First-principles data

optB88-vdW//r2SCAN+rVV10 run on amorphous SiO2 with 4.1 OH/nm², reaction O-H* + RuO4 → O-RuO3(OH)* at a full inhibitor layer of butyltrihydroxysilane (bound by Si(nBu)(OH)3 + H* → SiC4H11O2* + H2O; 2.8 per nm²), less one molecule per cell,, 1.45 nm² surface unit cell (remark: not checked against measurements; one patch of a glass that a learned potential made; the slab has a lower form) finished: TS energy relative to separated reactants = 0.51 eV, E_a from the adsorbed state = 1.25 eV, ΔE‡ shift of the TS level by the inhibitor (inhibited − uninhibited, best site on each) = -0.02 eV, ΔE, separated reactants → adsorbed products = 0.21 eV
one-shot HSE06 on r2SCAN+rVV10 orbitals and geometries run on freestanding (010)-oriented HfO2 thin film 6 cation layers thick, cut from the ferroelectric orthorhombic Pca2_1 phase, c as polar axis, peroxo groups on both surfaces from 1 additional O per 26 Å² on each (remark: not checked against measurements; the k-mesh can miss a band edge) finished: VBM depth below the mean vacuum level of the two faces = 8.21 eV, electron affinity referenced to the mean vacuum level of the two surfaces = 2.40 eV, calculated band-gap energy (counting any surface states) = 5.81 eV
RPBE ΔSCF on r2SCAN+rVV10 geometries run on bare NiSi(010), in the setting Pnma, whose b is the shortest axis, Cl atom (bonded to Zr, and to Si of the surface) of intact adsorbed ZrCl4, coverage 0.89 per nm² (remark: not checked against measurements; the thin slab distorts; the surface is metastable, as it has a lower form; a bond of the surface opens) finished: Cl 2p3/2 binding energy shift relative to Cl bonded to Zr in gas-phase ZrCl4 (work function of the adsorbate-free surface added) = -2.12 eV
ωB97M-V/SMD//B3LYP-D4 run on OH⁻-mediated Ti–O bond scission in the TiO2 model cluster Ti(OH)3-OTi(OH)3 in water, 3 extra explicit H2O, [etchant] = 1 M, hydrolysis pathway (remark: this method missed its lab check; the metal has fewer neighbors than in many solids, so may react far more easily than its film; the metal may hold too few waters; ωB97M-V's barriers on metals are below measured ones; forms with a further bridge, which can be much lower, were left out) finished: Gibbs free energy of activation ΔG‡ at 25 °C for the greatest climb from the reactants or any previously reached minimum = 36.2 kJ/mol, log10(k_Eyring/s⁻¹) per bond at 25 °C with 1 mol/L etchant = 6.5
r2SCAN run on amorphous InGaZnO4 generated with a cooling rate of 3 K/ps, Ga atom (bonded to 4 O; 3.45 Å from the defect) at interstitial H (charge +1; as a hydroxyl; nearest metals Zn at 2.4 Å, Zn at 2.5 Å, In at 2.7 Å, Ga at 2.7 Å and Zn at 2.8 Å) (remark: not checked against measurements; a learned potential made the glass; includes a lasting rearrangement of the glass; without the cell's charged background, about 0.2 eV higher per unit of positive charge; with the core hole its sign may differ) finished: initial-state ΔBE(Ga 1s) vs. the Ga mean in the defect-free film = -0.11 eV, Ga 1s binding energy shift in the initial-state approximation, relative to the same atom without the defect = -0.05 eV
optB88-vdW//rev-vdW-DF2 run on the reaction C2H5* → CH3CH* + H* on Co(0001) (remark: not checked against measurements) finished: ΔE_r (each adsorbed species calculated separately) = -0.16 eV
r2SCAN+rVV10//rev-vdW-DF2 run on surface reaction Al(CH3)2Cl* + TiCl4* → Al(CH3)2Cl2* + TiCl3* on the Al-terminated γ-TiAl(110) surface (remark: the same calculation in rev-vdW-DF2 missed its lab check; the energy of spin polarization is rev-vdW-DF2's; only an estimate, as no saddle converged; the slab's lower magnetic state isn't used) finished: transition-state energy relative to the separately adsorbed reactants = 1.14 eV
ωB97M-V//ωB97X-D3(BJ) run on CF3⁺ formation by elimination of neutral Zn(CF3) from gas-phase Zn(CF3)2⁺ (remark: not checked against measurements) finished: reaction energy for dissociation at 0 K = 1.65 eV